DFT results

interstitial carbon just below the Al/Ni-terminated (110) surface of NiAl (C areal density 1.4 nm⁻², energetically preferred site between 2.15 and 4.3 Å deep) was studied in rev-vdW-DF2 (remark: a whole plane shifted sideways, so it may depend on the slab's size), where its wavenumber ν̃ of the lowest of three localised carbon vibrations in a static lattice equals 497 1/cm, its middle of three vibrational eigenfrequencies with only the C atom free to move equals 559 1/cm and its highest of three vibrational eigenfrequencies with only the C atom free to move equals 803 1/cm.

C at a subsurface interstitial site of Si-terminated Mo3Si(110) (areal carbon concentration 1.5 nm⁻², lowest-energy configuration with the atom in the first 2.15 Å below the surface) was studied in rev-vdW-DF2, where its wavenumber ν̃ of the lowest of three localised carbon vibrations in a static lattice equals 356 1/cm, its middle of three vibrational eigenfrequencies with only the C atom free to move equals 435 1/cm and its highest of three vibrational eigenfrequencies with only the C atom free to move equals 878 1/cm.

Within rev-vdW-DF2, the transition state for diffusion of C into the Pd(111) surface (1.7 C atoms/nm², between its most stable site up to 2.15 Å deep and that 2.15 to 4.3 Å deep) is found to have a frequency ν of the softer of the two C vibrations perpendicular to the diffusion path, host held fixed of 767 1/cm and a larger of the two carbon normal-mode frequencies transverse to the reaction path with the host immobilized of 771 1/cm.

interstitial carbon just below the Co/Si-terminated (110) surface of CoSi2 (areal carbon concentration 1.2 nm⁻², lowest-energy configuration with the atom in the first 2.15 Å below the surface) was studied in rev-vdW-DF2, where its wavenumber ν̃ of the lowest of three localised carbon vibrations in a static lattice equals 309 1/cm, its middle of three vibrational eigenfrequencies with only the C atom free to move equals 448 1/cm and its highest of three vibrational eigenfrequencies with only the C atom free to move equals 819 1/cm.